Relaxed structures from a DFT study of these cases:
- C on Ga's site with added H near the interface of Al2O3 on GaN(0001)
- C on Ga's site near the interface of Al2O3 on GaN(0001)

They can include metastable forms and reference structures, such as a clean host or a free molecule. Learned potentials proposed many of the starting structures, and made any amorphous part.

A periodic cell (Al52CGa74H4N75O79, charge +3), relaxed in r2SCAN:
285
Lattice="11.4785 0 0 -0.4415 11.47 0 -0.3313 -0.3754 23.6772" pbc="T T T"
N 7.859 5.503 0.048
N 0.793 10.096 0.041
N 8.735 2.469 0.113
N 2.526 4.009 0.079
N 10.947 4.794 0.114
N 6.537 0.183 0.229
N 0.333 1.697 0.185
N 4.752 6.267 0.16
N 1.685 7.069 0.245
N 6.964 8.559 0.154
N 3.907 9.372 0.181
N 10.042 7.84 0.297
N 9.149 10.898 0.289
Ga 5.154 1.492 0.666
Ga 2.156 2.2 0.686
Ga 7.349 3.748 0.668
Ga 4.305 4.481 0.739
Ga 2.544 10.634 0.726
Ga 8.295 0.746 0.841
Ga 10.471 3.021 0.752
Ga 1.218 5.25 0.777
Ga 9.574 6.014 0.791
Ga 6.551 6.76 0.762
Ga 3.485 7.582 0.793
Ga 0.341 8.367 0.818
Ga 5.668 9.839 0.808
Ga 10.963 11.348 0.781
Ga 8.681 9.094 0.876
N 5.191 1.455 2.666
N 2.115 2.212 2.666
N 10.504 2.986 2.715
N 7.4 3.743 2.681
N 4.313 4.5 2.709
N 1.232 5.269 2.727
N 6.538 6.798 2.73
N 3.45 7.571 2.738
N 2.549 10.634 2.701
N 10.957 11.392 2.734
N 8.288 0.71 2.776
N 9.618 6.027 2.75
N 0.362 8.341 2.765
N 8.727 9.105 2.808
N 5.658 9.87 2.753
Ga 3.439 0.949 3.325
Ga 0.359 1.715 3.343
Ga 5.648 3.225 3.329
Ga 2.555 3.982 3.344
Ga 4.775 6.28 3.343
Ga 3.881 9.366 3.345
Ga 6.513 0.197 3.361
Ga 8.734 2.499 3.366
Ga 10.949 4.758 3.371
Ga 7.85 5.509 3.353
Ga 1.69 7.044 3.357
Ga 10.063 7.812 3.367
Ga 6.961 8.579 3.392
Ga 0.805 10.129 3.374
Ga 9.182 10.901 3.376
N 6.523 0.198 5.317
N 3.433 0.96 5.292
N 0.354 1.72 5.311
N 8.748 2.491 5.33
N 5.653 3.242 5.296
N 2.551 3.993 5.308
N 10.949 4.765 5.333
N 7.861 5.534 5.315
N 4.779 6.298 5.302
N 1.691 7.04 5.306
N 10.067 7.825 5.335
N 6.973 8.602 5.343
N 3.882 9.369 5.302
N 0.795 10.134 5.333
N 9.184 10.906 5.332
Ga 11.384 -0.05 5.947
Ga 5.191 1.468 5.942
Ga 4.318 4.517 5.922
Ga 9.62 6.035 5.944
Ga 6.54 6.811 5.947
Ga 3.452 7.58 5.921
Ga 0.377 8.324 5.892
Ga 8.744 9.123 5.937
Ga 5.642 9.887 5.948
Ga 2.574 10.652 5.925
Ga 8.288 0.706 5.954
Ga 2.111 2.22 5.967
Ga 10.514 2.985 5.977
Ga 7.412 3.759 5.952
Ga 1.234 5.267 5.966
N -0.079 -0.065 7.929
N 8.296 0.696 7.913
N 5.176 1.469 7.893
N 2.103 2.215 7.936
N 7.428 3.774 7.908
N 4.317 4.53 7.869
N 1.225 5.26 7.934
N 9.634 6.06 7.934
N 6.567 6.832 7.9
N 3.463 7.586 7.865
N 0.405 8.318 7.851
N 8.779 9.131 7.913
N 5.647 9.895 7.903
N 2.568 10.648 7.899
N 10.527 2.979 7.951
Ga 10.112 7.845 8.389
Ga 0.813 10.113 8.365
Ga 6.512 0.221 8.544
Ga 8.742 2.48 8.537
Ga 5.64 3.256 8.494
Ga 4.788 6.312 8.49
Ga 1.725 7.043 8.547
Ga 6.992 8.632 8.507
Ga 3.883 9.36 8.522
Ga 3.428 0.954 8.583
Ga 0.361 1.698 8.624
Ga 2.579 3.996 8.558
Ga 10.93 4.773 8.583
Ga 7.866 5.555 8.569
Ga 9.191 10.922 8.575
N 5.624 3.266 10.416
N 4.83 6.329 10.411
N 7.016 8.686 10.444
N 6.468 0.262 10.489
N 3.353 0.896 10.541
N 8.738 2.489 10.474
N 2.602 3.975 10.52
N 7.868 5.575 10.541
N 1.845 6.935 10.451
N 10.42 8.151 10.453
N 3.845 9.37 10.466
N 0.688 9.878 10.501
N 9.201 10.962 10.536
N 0.352 1.654 10.632
N 10.893 4.774 10.571
C -0.104 8.912 10.574
Ga 7.368 3.73 11.056
Ga 4.377 4.574 11.086
Ga 1.242 5.269 11.068
Ga 6.536 6.889 11.111
Ga 3.49 7.582 11.116
Ga 5.625 9.939 11.069
Ga 8.224 0.742 11.186
Ga 5.129 1.531 11.167
Ga 10.472 2.938 11.165
Ga 8.671 9.269 11.192
Ga 2.131 2.232 11.258
Ga 2.611 10.593 11.263
Ga 11.29 -0.037 11.419
Ga 9.528 5.766 11.478
H 8.285 0.61 12.712
O 4.793 1.946 12.919
O 7.314 3.383 12.866
O 4.784 4.782 12.912
O 1.085 5.034 12.871
O 6.637 7.404 12.851
O 3.918 7.494 12.891
O 9.116 8.911 12.899
O 5.334 9.989 12.872
O 1.814 2.456 13.079
O 10.363 3.027 13.073
O -0.205 10.748 13.057
O 2.558 10.831 13.087
O 9.03 6.077 13.194
O 0.182 7.816 13.473
Al 8.177 7.669 13.741
Al 5.595 3.306 13.757
Al 0.475 3.612 13.849
Al 5.32 8.371 13.838
Al 8.691 2.899 13.922
Al 4.039 6.056 13.943
Al 0.843 6.364 14.036
Al 4.17 10.877 13.958
Al 10.667 9.172 14.086
Al 1.145 11.213 14.342
Al 2.819 2.432 14.575
O 8.651 1.304 14.729
O 2.464 6.145 14.797
O -0.301 5.16 14.863
O 6.968 8.628 14.875
O 5.527 0.47 15.005
O 4.128 3.604 14.996
Al 9.329 5.707 15.019
O 4.253 9.409 14.976
O 0.378 0.849 15.138
O 5.111 6.861 15.056
O 9.528 7.585 15.144
O 3.032 0.753 15.2
O 6.666 2.954 15.208
O 8.965 3.986 15.227
O 9.461 10.22 15.184
O 0.729 9.748 15.282
Al 10.128 0.484 15.388
O 1.359 3.164 15.406
Al 7.028 1.149 15.592
O 7.509 5.912 15.701
Al 7.986 9.629 15.961
Al 6.503 7.315 16.16
Al 7.439 4.19 16.325
Al 4.504 0.837 16.507
Al 2.423 6.486 16.536
O 7.285 11.098 16.559
Al 0.599 1.968 16.657
Al 4.33 3.963 16.737
Al -0.149 5.028 16.662
Al 4.057 9.151 16.67
O 2.567 8.218 16.848
O 10.311 1.4 16.874
O 0.747 6.463 16.9
Al 0.978 9.138 16.902
O 9.736 5.801 16.979
Al 9.596 7.59 17.07
O 7.95 8.277 17.125
O 6.149 1.429 17.201
O 3.803 2.36 17.264
O 5.906 4.5 17.378
O 3.228 5.207 17.445
O 5.305 8.04 17.36
O 10.764 8.885 17.431
O -0.047 3.523 17.544
O 3.963 10.751 17.458
O 8.489 3.803 17.802
Al 7.149 0.364 18.084
O 1.515 1.391 18.12
Al 9.556 2.447 18.05
O 1.552 9.86 18.493
Al 9.049 5.339 18.717
O 8.478 1.188 18.79
Al 3.267 2.309 18.948
O 9.687 7.201 19.007
Al 5.061 7.674 19.078
Al 10.275 9.318 19.111
Al 1.527 -0.019 19.221
Al 5.876 4.632 19.2
O 5.9 10.784 19.244
O -0.633 11.026 19.313
Al 0.296 3.452 19.417
O 2.118 3.667 19.37
Al 2.914 5.316 19.384
O 3.738 8.812 19.445
O 8.683 10.12 19.373
Al 4.086 10.654 19.361
O 10.554 2.183 19.533
O 10.69 4.943 19.495
O 4.639 6.008 19.453
O 1.661 6.64 19.465
O 3.388 0.607 19.611
Al 9.853 0.494 19.695
O 4.789 3.264 19.666
O 7.515 5.207 19.713
Al 1.932 8.443 19.656
Al -0.203 6.664 19.823
O 6.494 8.087 19.944
Al 7.107 9.681 19.862
O 0.099 8.505 20.085
O 1.572 -0.273 21.15
O 0.524 3.605 21.334
O 3.028 5.138 21.312
O 3.979 10.629 21.331
O 9.314 0.631 21.43
O 6.706 2.065 21.371
Al 5.218 2.937 21.526
O 5.797 4.757 21.543
O 2.026 8.65 21.481
O 3.405 2.287 21.574
O 8.942 3.857 21.586
Al 7.59 5.132 21.633
O 10.784 6.327 21.571
O 7.23 9.758 21.639
Al 3.164 0.461 21.663
O 8.015 6.917 21.738
O 4.827 7.644 21.754
O 10.022 9.268 21.761
Al 0.465 9.595 21.756
Al 8.336 2.132 21.887
Al 2.228 3.638 21.854
Al 10.594 4.524 21.888
Al 6.626 8.068 21.876
Al 4.474 5.896 21.957
Al 3.66 9.006 21.99
Al 9.623 7.531 22.138
Al 8.752 10.477 22.138
H -0.02 1.304 22.839
H 6.237 -0.214 22.883
H 1.346 6.724 22.9
N 3.092 0.516 23.656
N 5.26 2.869 23.663

A periodic cell (Al52CGa74H4N75O79, charge +3), relaxed in r2SCAN:
285
Lattice="11.4785 0 0 -0.4415 11.47 0 -0.3313 -0.3754 23.6772" pbc="T T T"
N 7.858 5.498 0.045
N 0.793 10.091 0.041
N 8.735 2.463 0.109
N 2.524 4.005 0.083
N 10.949 4.79 0.113
N 6.536 0.177 0.23
N 0.334 1.691 0.184
N 4.75 6.263 0.161
N 1.684 7.065 0.25
N 6.962 8.556 0.153
N 3.905 9.368 0.188
N 10.043 7.836 0.297
N 9.15 10.895 0.284
Ga 5.151 1.486 0.666
Ga 2.154 2.195 0.689
Ga 10.472 3.014 0.748
Ga 7.348 3.74 0.663
Ga 4.304 4.474 0.739
Ga 2.541 10.63 0.731
Ga 8.295 0.739 0.839
Ga 1.218 5.246 0.782
Ga 9.574 6.008 0.785
Ga 6.55 6.754 0.759
Ga 3.482 7.576 0.8
Ga 0.341 8.363 0.819
Ga 5.667 9.833 0.812
Ga 10.962 11.342 0.781
Ga 8.681 9.091 0.871
N 5.185 1.446 2.667
N 2.112 2.204 2.67
N 10.503 2.975 2.711
N 7.396 3.732 2.673
N 4.309 4.493 2.71
N 1.23 5.266 2.735
N 9.612 6.016 2.743
N 6.532 6.793 2.726
N 2.544 10.628 2.709
N 10.955 11.383 2.734
N 8.286 0.701 2.773
N 3.443 7.566 2.75
N 0.358 8.334 2.768
N 8.722 9.101 2.8
N 5.652 9.864 2.757
Ga 3.435 0.942 3.333
Ga 0.356 1.704 3.346
Ga 5.646 3.217 3.326
Ga 2.553 3.974 3.344
Ga 7.844 5.499 3.343
Ga 4.771 6.273 3.343
Ga 6.513 0.192 3.361
Ga 8.733 2.49 3.361
Ga 10.944 4.747 3.363
Ga 1.68 7.042 3.37
Ga 10.054 7.803 3.355
Ga 6.96 8.572 3.389
Ga 3.878 9.363 3.35
Ga 0.798 10.121 3.38
Ga 9.182 10.893 3.379
N 6.521 0.192 5.316
N 3.425 0.947 5.303
N 0.351 1.705 5.316
N 8.743 2.477 5.323
N 5.643 3.229 5.293
N 2.545 3.983 5.313
N 10.942 4.748 5.323
N 7.844 5.518 5.298
N 4.766 6.292 5.304
N 1.673 7.041 5.339
N 10.047 7.807 5.31
N 6.965 8.594 5.337
N 3.877 9.366 5.313
N 0.787 10.117 5.344
N 9.185 10.894 5.335
Ga 5.188 1.457 5.945
Ga 7.405 3.743 5.943
Ga 4.315 4.505 5.919
Ga 1.221 5.246 5.944
Ga 9.606 6.02 5.931
Ga 6.537 6.801 5.939
Ga 3.454 7.578 5.91
Ga 0.323 8.32 5.9
Ga 8.742 9.104 5.945
Ga 5.645 9.881 5.947
Ga 2.561 10.641 5.939
Ga 11.383 -0.063 5.959
Ga 8.289 0.693 5.955
Ga 2.104 2.209 5.973
Ga 10.506 2.969 5.973
N 8.302 0.677 7.914
N 5.172 1.458 7.898
N 2.096 2.218 7.949
N 10.526 2.956 7.943
N 7.413 3.745 7.894
N 4.309 4.526 7.869
N 9.602 6.009 7.876
N 6.548 6.826 7.888
N 3.443 7.594 7.889
N 0.322 8.303 7.879
N 8.766 9.112 7.894
N 5.643 9.896 7.9
N 2.547 10.637 7.92
N -0.068 -0.084 7.953
N 1.211 5.26 7.951
Ga 1.68 7.054 8.335
Ga 0.791 10.075 8.397
Ga 8.738 2.463 8.537
Ga 5.637 3.247 8.498
Ga 4.786 6.304 8.479
Ga 10.03 7.775 8.547
Ga 6.992 8.627 8.51
Ga 3.893 9.383 8.528
Ga 6.52 0.219 8.551
Ga 3.423 0.954 8.582
Ga 0.353 1.685 8.638
Ga 2.577 3.997 8.554
Ga 10.888 4.757 8.569
Ga 7.847 5.531 8.552
Ga 9.194 10.884 8.57
N 5.618 3.281 10.419
N 4.795 6.341 10.404
N 9.888 7.695 10.435
N 7.007 8.689 10.437
N 6.494 0.282 10.503
N 3.371 0.951 10.544
N 8.746 2.471 10.473
N 2.572 4.068 10.52
N 10.869 4.777 10.544
N 7.812 5.529 10.51
N 3.909 9.417 10.476
N 0.97 9.626 10.543
N 9.238 10.892 10.519
N 0.352 1.644 10.647
N 1.631 7.262 10.578
C 1.156 8.422 10.664
Ga 7.387 3.727 11.061
Ga 4.382 4.582 11.098
Ga 1.155 5.236 11.073
Ga 6.56 6.884 11.084
Ga 8.82 9.107 11.115
Ga 5.711 9.959 11.09
Ga 8.275 0.705 11.18
Ga 5.159 1.558 11.181
Ga 10.459 2.968 11.164
Ga 3.684 7.666 11.151
Ga 2.123 2.267 11.254
Ga 9.537 6.043 11.322
Ga 2.703 10.67 11.286
Ga 11.242 -0.033 11.454
H 8.378 0.591 12.706
O 6.62 7.416 12.832
O 4.789 1.976 12.927
O 7.317 3.361 12.869
O 4.799 4.803 12.911
O 1.098 5.099 12.869
O 3.886 7.504 12.928
O 9.112 8.979 12.924
O 5.342 9.988 12.882
O -0.164 10.754 13.041
O 1.831 2.52 13.07
O 10.387 3.027 13.073
O 9.03 6.121 13.141
O 2.596 10.856 13.107
O 0.232 7.869 13.462
Al 8.183 7.696 13.702
Al 5.61 3.324 13.762
Al 0.477 3.648 13.847
Al 8.716 2.91 13.906
Al 5.338 8.372 13.857
Al 4.041 6.045 13.969
Al 4.2 10.874 13.974
Al 0.843 6.403 14.066
Al 10.639 9.183 14.063
Al 1.164 11.228 14.349
Al 2.826 2.464 14.575
O 8.652 1.324 14.734
O -0.304 5.178 14.846
O 2.464 6.155 14.813
O 6.975 8.633 14.869
O 5.529 0.491 15.009
O 4.125 3.653 14.996
Al 9.315 5.728 14.951
O 4.27 9.413 14.992
O 0.382 0.858 15.129
O 5.119 6.866 15.06
O 9.545 7.598 15.132
O 3.025 0.789 15.214
O 6.653 2.974 15.227
O 8.968 4.006 15.208
O 9.475 10.239 15.198
O 0.744 9.76 15.281
Al 10.129 0.501 15.39
O 1.355 3.182 15.401
Al 7.03 1.171 15.599
O 7.514 5.923 15.69
Al 7.992 9.64 15.952
Al 6.519 7.324 16.162
Al 7.451 4.21 16.321
Al 4.504 0.851 16.512
Al 2.418 6.491 16.551
O 7.284 11.107 16.553
Al 0.606 1.982 16.654
Al 4.343 3.983 16.742
Al -0.171 5.039 16.652
Al 4.062 9.155 16.684
O 10.32 1.415 16.872
O 0.735 6.474 16.875
O 2.569 8.224 16.855
Al 0.983 9.148 16.905
O 9.726 5.812 16.982
Al 9.604 7.598 17.046
O 7.958 8.289 17.117
O 6.149 1.435 17.21
O 3.809 2.38 17.262
O 5.916 4.522 17.386
O 5.313 8.042 17.364
O 10.771 8.89 17.428
O -0.042 3.538 17.54
O 3.231 5.218 17.454
O 3.964 10.762 17.459
O 8.494 3.809 17.797
Al 7.152 0.366 18.084
O 1.522 1.398 18.116
Al 9.559 2.454 18.051
O 1.559 9.868 18.494
Al 9.052 5.351 18.713
O 8.484 1.19 18.785
Al 3.267 2.316 18.944
O 9.693 7.219 19.012
Al 5.065 7.675 19.081
Al 10.271 9.31 19.109
Al 1.526 -0.013 19.219
Al 5.88 4.638 19.207
O 5.902 10.786 19.244
O -0.632 11.024 19.305
Al 0.297 3.462 19.414
O 2.119 3.672 19.37
Al 2.916 5.319 19.389
O 3.742 8.817 19.44
O 8.683 10.122 19.375
Al 4.087 10.66 19.362
O 10.56 2.187 19.53
O 10.69 4.951 19.496
O 4.64 6.013 19.463
O 1.662 6.645 19.456
O 3.389 0.614 19.612
Al 9.858 0.495 19.69
O 4.789 3.269 19.668
O 7.522 5.21 19.714
Al 1.936 8.448 19.655
Al -0.201 6.671 19.826
O 6.498 8.087 19.946
Al 7.108 9.683 19.863
O 0.106 8.511 20.086
O 1.572 -0.272 21.149
O 0.527 3.607 21.333
O 3.025 5.14 21.315
O 3.978 10.63 21.333
O 9.318 0.631 21.426
O 6.71 2.068 21.366
Al 5.22 2.935 21.525
O 5.799 4.758 21.542
O 2.031 8.65 21.481
O 3.406 2.288 21.578
O 8.946 3.856 21.586
Al 7.594 5.13 21.631
O 10.79 6.329 21.574
O 7.23 9.759 21.641
Al 3.163 0.462 21.664
O 8.017 6.916 21.74
O 4.828 7.646 21.757
O 10.024 9.266 21.76
Al 0.467 9.594 21.754
Al 8.339 2.13 21.883
Al 2.228 3.638 21.858
Al 10.597 4.525 21.887
Al 6.628 8.068 21.876
Al 4.474 5.897 21.956
Al 3.661 9.008 21.996
Al 9.625 7.53 22.138
Al 8.755 10.477 22.134
H -0.016 1.296 22.838
H 6.236 -0.222 22.884
H 1.348 6.718 22.905
N 3.09 0.512 23.658
N 5.259 2.864 23.662

A periodic cell (Al52CGa74H4N75O79, charge +3), relaxed in r2SCAN:
285
Lattice="11.4785 0 0 -0.4415 11.47 0 -0.3313 -0.3754 23.6772" pbc="T T T"
N 7.862 5.498 0.049
N 0.796 10.091 0.039
N 8.738 2.464 0.112
N 2.528 4.002 0.078
N 10.95 4.79 0.11
N 6.539 0.177 0.231
N 0.336 1.693 0.184
N 4.755 6.261 0.161
N 1.689 7.063 0.245
N 6.966 8.554 0.153
N 3.91 9.367 0.18
N 10.044 7.835 0.294
N 9.15 10.895 0.281
Ga 5.154 1.487 0.667
Ga 2.159 2.194 0.689
Ga 7.35 3.743 0.668
Ga 4.306 4.475 0.74
Ga 2.546 10.629 0.726
Ga 8.299 0.74 0.841
Ga 10.474 3.017 0.752
Ga 1.22 5.245 0.778
Ga 9.577 6.009 0.788
Ga 6.554 6.756 0.764
Ga 3.488 7.578 0.796
Ga 0.343 8.362 0.815
Ga 5.669 9.833 0.812
Ga 10.963 11.343 0.778
Ga 8.684 9.092 0.872
N 5.191 1.447 2.669
N 2.118 2.205 2.67
N 10.508 2.979 2.716
N 7.401 3.735 2.679
N 4.312 4.495 2.71
N 1.234 5.264 2.73
N 9.619 6.017 2.747
N 6.538 6.792 2.732
N 3.45 7.567 2.743
N 2.553 10.628 2.701
N 10.958 11.385 2.73
N 8.292 0.701 2.776
N 0.363 8.335 2.761
N 8.728 9.1 2.802
N 5.657 9.862 2.758
Ga 3.441 0.939 3.339
Ga 5.651 3.217 3.334
Ga 6.517 0.189 3.367
Ga 0.362 1.703 3.352
Ga 8.738 2.49 3.368
Ga 2.557 3.974 3.353
Ga 10.951 4.75 3.378
Ga 7.853 5.501 3.359
Ga 4.776 6.274 3.352
Ga 1.689 7.04 3.365
Ga 10.063 7.804 3.363
Ga 6.967 8.572 3.4
Ga 3.882 9.36 3.36
Ga 0.807 10.123 3.373
Ga 9.188 10.891 3.387
N 6.525 0.192 5.319
N 3.432 0.949 5.303
N 0.357 1.707 5.315
N 8.749 2.482 5.327
N 5.652 3.235 5.298
N 2.548 3.992 5.315
N 10.95 4.757 5.338
N 7.859 5.527 5.315
N 4.771 6.298 5.308
N 1.683 7.041 5.315
N 10.062 7.814 5.316
N 6.976 8.596 5.346
N 3.879 9.366 5.318
N 0.797 10.129 5.32
N 9.193 10.893 5.34
Ga 4.319 4.512 5.932
Ga 3.444 7.578 5.935
Ga 0.355 8.333 5.891
Ga -0.081 -0.066 5.973
Ga 8.293 0.697 5.962
Ga 5.191 1.462 5.956
Ga 2.11 2.217 5.981
Ga 10.515 2.973 5.984
Ga 7.413 3.751 5.96
Ga 1.231 5.267 5.973
Ga 9.619 6.035 5.958
Ga 6.536 6.805 5.957
Ga 8.754 9.105 5.958
Ga 5.645 9.882 5.961
Ga 2.557 10.644 5.959
N 0.367 8.329 7.825
N -0.058 -0.085 7.94
N 8.303 0.682 7.912
N 5.179 1.464 7.902
N 2.106 2.226 7.943
N 10.532 2.96 7.945
N 7.429 3.762 7.909
N 4.316 4.53 7.874
N 9.628 6.048 7.927
N 6.547 6.826 7.901
N 3.432 7.59 7.895
N 8.791 9.101 7.921
N 5.652 9.888 7.908
N 2.546 10.64 7.922
N 1.219 5.283 7.958
Ga 5.645 3.253 8.514
Ga 4.774 6.314 8.504
Ga 1.671 7.085 8.467
Ga 10.121 7.819 8.49
Ga 7.003 8.622 8.522
Ga 3.888 9.376 8.537
Ga 0.797 10.073 8.498
Ga 6.523 0.215 8.561
Ga 3.425 0.949 8.596
Ga 0.366 1.678 8.641
Ga 8.748 2.464 8.552
Ga 2.577 4.006 8.565
Ga 10.912 4.752 8.587
Ga 7.86 5.551 8.573
Ga 9.204 10.899 8.57
N 5.632 3.29 10.432
N 4.733 6.376 10.424
N 7.082 8.67 10.448
N 6.495 0.263 10.5
N 3.354 0.911 10.547
N 8.748 2.468 10.482
N 2.56 4.078 10.522
N 7.876 5.604 10.53
N 10.524 7.892 10.526
N 3.889 9.396 10.469
N 0.737 9.658 10.535
N 9.238 10.908 10.507
N 0.37 1.587 10.629
N 10.878 4.734 10.552
N 1.429 7.313 10.555
C 0.387 8.295 10.64
Ga 1.157 5.327 11.046
Ga 7.41 3.758 11.064
Ga 4.369 4.592 11.094
Ga 6.514 6.893 11.094
Ga 3.444 7.664 11.127
Ga 8.874 9.143 11.101
Ga 5.689 9.93 11.079
Ga 8.282 0.692 11.186
Ga 5.143 1.532 11.174
Ga 2.118 2.257 11.234
Ga 10.489 2.9 11.169
Ga 2.551 10.559 11.226
Ga 9.627 6.008 11.347
Ga -0.516 11.218 11.315
H 8.334 0.577 12.713
O 6.605 7.401 12.841
O 4.797 1.959 12.925
O 7.327 3.383 12.867
O 4.793 4.797 12.911
O 1.084 5.106 12.853
O 3.85 7.498 12.896
O 9.136 8.923 12.886
O 5.339 9.983 12.871
O 1.835 2.521 13.054
O 10.395 3.024 13.074
O 9.061 6.123 13.127
O -0.188 10.729 13.06
O 2.566 10.835 13.065
O 0.229 7.861 13.503
Al 8.171 7.683 13.696
Al 5.611 3.32 13.75
Al 0.49 3.644 13.826
Al 5.307 8.377 13.831
Al 8.724 2.908 13.897
Al 4.029 6.056 13.944
Al 4.171 10.885 13.937
Al 0.852 6.388 14.066
Al 10.651 9.198 14.062
Al 1.161 11.205 14.314
Al 2.832 2.445 14.551
O 8.659 1.321 14.724
O 2.465 6.134 14.818
O -0.298 5.174 14.851
O 6.97 8.635 14.856
O 5.538 0.469 14.991
O 4.13 3.625 14.989
Al 9.326 5.726 14.95
O 5.1 6.877 15.045
O 4.241 9.418 14.966
O 0.4 0.838 15.134
O 9.528 7.59 15.13
O 3.045 0.766 15.179
O 6.659 2.964 15.215
O 8.969 4.006 15.2
O 9.468 10.23 15.177
O 0.747 9.757 15.29
Al 10.14 0.495 15.366
O 1.36 3.165 15.388
Al 7.033 1.161 15.58
O 7.507 5.92 15.672
Al 7.987 9.635 15.941
Al 6.508 7.323 16.138
Al 7.451 4.204 16.304
Al 4.508 0.837 16.487
O 7.289 11.103 16.545
Al 0.612 1.974 16.643
Al 2.422 6.477 16.553
Al 4.341 3.965 16.729
Al -0.168 5.033 16.651
Al 4.056 9.15 16.657
O 10.322 1.411 16.855
O 0.742 6.459 16.897
O 2.57 8.212 16.856
Al 0.985 9.137 16.907
O 9.726 5.807 16.979
Al 9.594 7.595 17.04
O 7.952 8.287 17.113
O 6.147 1.426 17.193
O 3.808 2.362 17.253
O 5.914 4.512 17.371
O 5.308 8.042 17.35
O 10.769 8.881 17.425
O 3.961 10.752 17.449
O -0.036 3.531 17.537
O 3.234 5.2 17.455
O 8.494 3.802 17.787
Al 9.557 2.444 18.037
Al 7.15 0.36 18.069
O 1.522 1.395 18.117
O 1.56 9.859 18.496
Al 9.051 5.342 18.706
O 8.483 1.18 18.776
Al 3.26 2.303 18.929
O 9.691 7.211 19.012
Al 5.065 7.672 19.066
Al 10.271 9.303 19.105
Al 1.526 -0.02 19.216
Al 5.879 4.631 19.186
O 5.901 10.783 19.234
Al 4.086 10.652 19.348
O -0.632 11.018 19.303
Al 0.296 3.451 19.407
O 2.12 3.662 19.377
Al 2.92 5.31 19.384
O 3.744 8.809 19.447
O 8.685 10.116 19.382
O 10.555 2.18 19.521
O 10.687 4.941 19.499
O 4.644 6.008 19.458
O 1.665 6.636 19.463
O 3.389 0.606 19.61
Al 9.855 0.489 19.685
O 4.79 3.265 19.66
O 7.519 5.202 19.708
Al 1.938 8.439 19.655
Al -0.201 6.664 19.819
O 6.495 8.084 19.941
Al 7.105 9.68 19.857
O 0.104 8.505 20.085
O 1.572 -0.275 21.148
O 0.525 3.597 21.333
O 3.03 5.134 21.314
O 3.983 10.628 21.33
O 9.317 0.63 21.424
O 6.708 2.061 21.371
Al 5.219 2.933 21.513
O 5.801 4.751 21.547
O 2.03 8.647 21.481
O 3.412 2.283 21.578
O 8.943 3.852 21.586
Al 7.592 5.127 21.622
O 10.79 6.325 21.572
O 7.227 9.755 21.637
Al 3.168 0.457 21.654
O 8.016 6.911 21.738
Al 0.467 9.59 21.748
Al 2.23 3.631 21.846
O 4.831 7.64 21.759
O 10.024 9.263 21.762
Al 8.339 2.127 21.882
Al 10.596 4.522 21.877
Al 6.628 8.064 21.87
Al 4.478 5.892 21.953
Al 3.665 9.004 21.984
Al 9.625 7.527 22.133
Al 8.753 10.473 22.127
H -0.014 1.301 22.838
H 6.237 -0.221 22.885
H 1.353 6.716 22.901
N 3.095 0.511 23.656
N 5.263 2.863 23.665
